## Sc2CoSn2 (I4_1/amd)
r2SCAN results
density of states at the Fermi level with spin-orbit coupling: 0.32 per eV per atom

## La3Cu3Zn (Cmcm)
r2SCAN results
minimum copper–zinc bond distance d_min: 2.58 Å
shortest Cu–Cu distance: 2.61 Å
minimum lanthanum–copper bond distance d_min: 3.01 Å